With HISS, we obtain for the fluorine-on-oxygen substitutional defect in InGaZnO4 (amorphous, low density, 5.53 g/cm³) (O site with Ga–O = 1.90 Å, Zn–O = 2.02, 2.12 Å and In–O = 2.11 Å before defect formation) (remark: a learned potential made the glass; not checked against measurements; one site in one model) an O vacancy filling energy relative to ½F2 (q = 0 empty, q = +1 filled, E_F at the CBM, negative if exothermic) of -4.32 eV and an O vacancy filling energy relative to ½F2 (q = +2 empty, q = +1 filled, E_F at the CBM, negative if exothermic) of -4.56 eV.
Calculations on the nitrogen-on-oxygen substitutional defect in amorphous indium-gallium-zinc oxide (In:Ga:Zn molar ratio of 1:4:1) (at an O site with original bond lengths of 1.81 and 1.91 Å (Ga–O) and 2.12 Å (In–O)) with DD-PBE0 (remark: a learned potential made the glass; not checked against measurements, and a related check on crystals missed; one site in one model) yield an O vacancy filling energy relative to ½N2 (q = 0 empty, q = -1 filled, E_F at the CBM, negative if exothermic) of -1.04 eV and an O vacancy filling energy relative to ½N2 (q = +2 empty, q = -1 filled, E_F at the CBM, negative if exothermic) of -1.16 eV.
Calculations on F_O in amorphous In-Zn oxide (In:Zn = 1:1) (first shell of the O site before the defect is introduced: Zn at 1.95 Å, In at 2.05 and 2.11 Å) with r2SCAN (remark: a learned potential made the glass; not checked against measurements; one site in one model) yield an O vacancy filling energy relative to ½F2 (q = 0 empty, q = +1 filled, E_F at the CBM, negative if exothermic) of -4.84 eV and an O vacancy filling energy relative to ½F2 (q = +2 empty, q = +1 filled, E_F at the CBM, negative if exothermic) of -4.34 eV.
With r2SCAN, we obtain for N on O's site in amorphous Ga-Zn oxide (Ga:Zn = 1:5) (at an O site originally bonded to Ga at 1.82 Å, Zn at 1.94 Å, Zn at 2.07 Å, Zn at 2.11 Å) (remark: a learned potential made the glass; not checked against measurements, and a related check on crystals missed; one site in one model; includes a lasting rearrangement of the glass) an O vacancy filling energy relative to ½N2 (q = 0 empty, q = -1 filled, E_F at the CBM, negative if exothermic) of 0.52 eV and an O vacancy filling energy relative to ½N2 (q = +2 empty, q = -1 filled, E_F at the CBM, negative if exothermic) of 0.27 eV.
Calculations on F_O in amorphous In-Ga oxide (In:Ga = 1:2) (first shell of the O site before the defect is introduced: Ga at 1.82 Å, In at 2.10 and 2.21 Å) with DD-PBE0 (remark: a learned potential made the glass; not checked against measurements; one site in one model) yield an O vacancy filling energy relative to ½F2 (q = 0 empty, q = +1 filled, E_F at the CBM, negative if exothermic) of -3.86 eV and an O vacancy filling energy relative to ½F2 (q = +2 empty, q = +1 filled, E_F at the CBM, negative if exothermic) of -5.36 eV.
Calculations on F on O's site in amorphous In-Ga-Zn oxide (In:Ga:Zn = 2:1:1) (at an O site originally bonded to Ga at 1.83 Å, Ga at 1.84 Å, Zn at 2.03 Å) with HISS (remark: a learned potential made the glass; not checked against measurements; one site in one model) yield an O vacancy filling energy relative to ½F2 (q = 0 empty, q = +1 filled, E_F at the CBM, negative if exothermic) of -4.73 eV and an O vacancy filling energy relative to ½F2 (q = +2 empty, q = +1 filled, E_F at the CBM, negative if exothermic) of -4.58 eV.
With r2SCAN, we obtain for the nitrogen-on-oxygen substitutional defect in amorphous indium-gallium-zinc oxide (In:Ga:Zn molar ratio of 5:1:3) (O site originally coordinated by Ga (1.88 Å) and three In (2.16, 2.18 and 2.23 Å)) (remark: a learned potential made the glass; not checked against measurements, and a related check on crystals missed; one site in one model) an O vacancy filling energy relative to ½N2 (q = 0 empty, q = -1 filled, E_F at the CBM, negative if exothermic) of 1.26 eV and an O vacancy filling energy relative to ½N2 (q = +2 empty, q = -1 filled, E_F at the CBM, negative if exothermic) of 2.46 eV.
With HSE06, we obtain for F on O's site in amorphous In-Zn oxide (In:Zn = 2:1) (at an O site originally bonded to Zn at 1.87 Å, In at 2.04 Å, Zn at 2.05 Å) (remark: a learned potential made the glass; not checked against measurements; one site in one model) an O vacancy filling energy relative to ½F2 (q = 0 empty, q = +1 filled, E_F at the CBM, negative if exothermic) of -4.07 eV and an O vacancy filling energy relative to ½F2 (q = +2 empty, q = +1 filled, E_F at the CBM, negative if exothermic) of -4.93 eV.
Calculations on the nitrogen-on-oxygen substitutional defect in amorphous indium-gallium-zinc oxide (In:Ga:Zn molar ratio of 4:2:3) (first shell of the O site before the defect is introduced: Ga at 1.80 Å, Zn at 1.89 Å, In at 2.14 Å) with DD-PBE0 (remark: a learned potential made the glass; not checked against measurements, and a related check on crystals missed; one site in one model) yield an O vacancy filling energy relative to ½N2 (q = 0 empty, q = -1 filled, E_F at the CBM, negative if exothermic) of -0.02 eV and an O vacancy filling energy relative to ½N2 (q = +2 empty, q = -1 filled, E_F at the CBM, negative if exothermic) of -0.87 eV.